amorphous InGaZnO4 of low density (5.24 g/cm³), O atom (neighbours Ga at 1.80 Å (which has 4 O), Zn at 1.92 Å (4 O), Zn at 1.94 Å (2 O); 2.68 Å from the defect) at an O vacancy (charge 0; the missing O was bonded to 1 Ga and 2 Zn; nearest metals Zn at 1.4 Å, Zn at 1.6 Å, Ga at 1.6 Å, Zn at 3.5 Å and Ga at 3.6 Å), 1 eV broadening, energy scale calibrated to ZnO's measured peak
functional: LAK with a full core hole on r²SCAN geometries
remark: not checked against measurements; a learned potential made the glass
peak cross-section of the O K-edge absorption (1st of 2 peaks): 0.97 Mb
peak cross-section of the O K-edge absorption (2nd of 2 peaks): 0.90 Mb